1. MgFePt2 (P4/mmm), +1% biaxial strain in the (001) plane: SevenNet-l3i5 (machine-learned potential) (remark: doubtful: it relaxed to a cell whose proportions differ from the given one's by over 8%) energy difference ΔE with respect to the unstrained lattice 2.151 meV/atom, ⟨σ∥⟩ (tension positive) 2.255 GPa
2. ordered Cs0.5Rb1.5Te (P-4m2): HSE06 theoretical Eg 2.54 eV
3. Cd1 Na2 Sn1 Te4 (I-4): r2SCAN+rVV10 ΔHf -0.60 eV per atom
4. As1 Ta1 Y1 (I4/mmm), (001) in-plane biaxial strain of +2.25%, no out-of-plane cell relaxation: LDA theoretical Eg 0.00 eV
5. ordered Ta1.5Nb0.5C (Pm): PET-OMAD-S (machine-learned potential) lowest zone-centre optic mode frequency (negative when imaginary) 123.2 cm-1
6. CaPd3Au2 (Cmmm): r2SCAN+SOC electronic density of states near the Fermi level (within about 0.4 eV) 0.531 states/eV per atom
7. Ag2 Cd1 S1 Se3 Si1 (Cm), biaxial ε∥ = -1%, (001) plane: HSE12 (remark: without LO-TO splitting) top zone-centre optical mode 491 cm-1
8. Cl5 K2 S1 Ta1 (I4mm), same cell size and shape as Rb2TaSCl5: r²SCAN average distance from each atom to its closest neighbor 2.631 Å, mean bond length between the K site and its 12 nearest neighbours 3.581 Å
9. Ag1 Sc1 Se4 Si1 (I-4): PBEsol ΔHf -0.70 eV per atom
10. Al3 As2 Sb1 (P3m1): PET-OMat-S (machine-learned potential) ΔHf -0.34 eV per atom
11. H6 Pd1 Pt1 (R-3), (10-10) in-plane biaxial strain of +1.6%, no out-of-plane cell relaxation: SevenNet-l3i5 (machine-learned potential) energy difference ΔE with respect to the unstrained lattice 1.822 meV/atom, ⟨σ∥⟩ (tension positive) 2.046 GPa
12. Si1 Ta1 Ti1 (I4/mmm): r²SCAN theoretical Eg 0.00 eV
13. Ba1 Mg5 P4 (P-3m1), [1-100] axis strained by +2.25%, remaining dimensions unchanged: r²SCAN theoretical minimum direct band gap 1.843 eV
14. S4 Sn1 Sr2 (P2_1/m): rev-vdW-DF2 (remark: doubtful: it includes the strain energy of another functional's geometry) ΔHf -1.52 eV per atom
15. Au2 Ca1 Ga1 Mg1 (F222): MS1 volume per atom 21.0 A^3/atom
16. Al1 Co1 Pt2 (P4/mmm): MACE-MPA-0 (machine-learned potential) bulk modulus B0 223 GPa